First-principles data

IGZO [R3m], vanadium-on-In substitution, modeled as ordered, net defect charge +1 e, total spin 1/2 | DFT (PBEsol) (remark: sensitive to a small gap between the defect's levels) | V–O stretching force constant for the nearest O atom: 7.0 eV/Å² | bond-stretching force constant between vanadium and each of its 2nd to 3rd closest oxygen atoms: 2.6 eV/Å² | bond-stretching force constant k between V and its 4th closest O atom: 0.1 eV/Å² | bond-stretching force constant k between V and its 5th closest O atom: 1.4 eV/Å² | bond-stretching force constant k between V and its 6th closest O atom: 0.9 eV/Å²